First-principles data

When the (01-12) surface of CsSbP2S6 (P3) is calculated with r2SCAN+rVV10 (remark: perhaps lowered by a distortion), the surface formation energy is 0.28 J m⁻².

When GaCd₂SbS₂ (No. 36) (bands: hse06, direction: fastest, kelvin: 300, field: 100, length: 50) is calculated with ensemble Monte Carlo (on r2SCAN's valleys corrected by HSE06), the mean electron velocity over the first 50 nm of travel (E = 100 kV/cm) is 3.95 10⁷ cm/s and the electron mobility parallel to the electric field (Monte Carlo) is 1400 cm2/V·s.

When SnCa₃I₂ (No. 151) is calculated with r2SCAN+rVV10, the theoretical electronic band gap is 0.52 eV.

When MgYSi₂O₅N (No. 5) is calculated with DFT (r2SCAN), the modulus of rigidity (G) is 94 GPa and the Young's modulus (Y) is 233 GPa.